PBE predicts that phosphorus at a substitutional site in trigonal selenium (1 in 27) has an average nearest-neighbor distance at the 2-coordinate dopant site of 2.349 angstrom.